First-principles data

compound, space group, system, method, remark, result
monoclinic Nb5TiC4, "C2/m, #12", -, DFT (r2SCAN), -, E_f -0.66 eV/atom
hexagonal W2N3, -, spin polarization neglected, DFT (r2SCAN), -, mean atomic volume 11.5 Å3/atom
MgB6C2, R3m, -, "a learned potential, on a structure that the potential relaxed and DFT didn't", -, "mean atomic volume of the structure optimised with a machine-learned potential and not with DFT 7.99 Å3/atom; MLIP formation energy (MLIP-relaxed structure, no DFT relaxation) -0.002 eV/atom; MLIP energy above competing phases (MLIP-relaxed structure, no DFT relaxation) 213 meV per atom"
hexagonal Ni4MgS5, "P6_3/mmc, #194", -, r2SCAN+rVV10, -, maximum local magnetic moment 1.33 μ_B; magnetization 0.00 T
tetragonal WTiB2, "I4_1md, #109", -, DFT (r2SCAN), -, bulk modulus 295 GPa
TiCo2Be, Fm-3m, "double counting: fixed, bands: r2scan, kelvin: 600", "r2SCAN+DMFT at 600 K with a fixed double counting, paramagnetic", -, gap in the paramagnetic DMFT spectral function 0.0 eV
tetragonal AlGaCuPN4, "I-4, #82", -, hybrid DFT (HSE06), -, calculated lowest direct bandgap 3.41 eV; calculated electronic band gap Eg with SOC included 2.83 eV
orthorhombic W2Si, "Fddd, #70", -, DFT (r2SCAN), -, E_f -0.16 eV/atom
tetragonal GaIn2MnTi4, "P4/mmm, #123", -, DFT (r2SCAN), -, theoretical density 6.51 g cm⁻³; atomisation energy per atom 4.02 eV/atom; total density of states (TDOS) at EF 0.285 per eV per atom
hexagonal BeRb2C17, "P-62m, #189", -, hybrid DFT (HSE06), -, calculated band gap 0.68 eV
Sr2HfZn, P4/mmm, -, DFT (r2SCAN), -, calculated band gap 0.00 eV
monoclinic Ga2NiSb3, "P2_1/m, #11", -, r2SCAN+rVV10, -, E_f -0.16 eV/atom
(114) tetragonal MnV5Nb2SiB4 surface, "I4cm, #108", spin polarization neglected, DFT (r2SCAN), -, specific surface energy 3.37 J/m2
trigonal NbFe2Sb, "P3m1, #156", -, r2SCAN+rVV10, -, E_f -0.18 eV/atom
Mg4TeSe3, R3m, -, the RPA on formation and cohesion (on r2SCAN's orbitals), -, atomisation energy per atom within the random phase approximation (RPA) 3.25 eV/atom; formation energy E_f at the RPA level -1.40 eV/atom
BaB2C2, I4/mcm, -, hybrid DFT (HSE06), -, calculated lowest direct bandgap 0.88 eV
tetragonal FeMn2LiTe4, "I-42m, #121", -, r2SCAN+rVV10, -, bulk modulus 37 GPa
tetragonal Ga8Co4Y, "I4/mmm, #139", -, DFT (r2SCAN), the magnetic order is undecided, maximum local magnetic moment 1.09 μ_B; magnetization 0.00 T; absolute spin polarisation at the Fermi level 0.00 %; energetic preference for ferromagnetism over the lowest-lying alternative ordering -4 meV per magnetic atom
CuNi3Fe5Cr3O16, Cm, -, DFT (r2SCAN), -, theoretical density 5.43 g cm⁻³; energy relative to competing phases 16 meV per atom; atomisation energy per atom 5.19 eV/atom
orthorhombic TeS2, "Ama2, #40", -, r2SCAN+rVV10, -, G 6 GPa; elastic modulus (E) 17 GPa
triclinic Mo2Ta2Fe3O12, "P1, #1", -, r2SCAN+U, -, bulk modulus 149 GPa
hexagonal MoAl2O5, "P6_3/mmc, #194", -, DFT (r2SCAN), -, theoretical density 4.13 g cm⁻³; energy relative to competing phases 181 meV per atom; atomisation energy per atom 6.06 eV/atom
Mn2Zr3O8, P4332, -, r2SCAN+U, -, mean atomic volume 13.6 Å3/atom
Ca2Y3Bi3, P63/mcm, -, r2SCAN+rVV10, the magnetic order is undecided, total magnetic moment per atom 0.19 Bohr magnetons per atom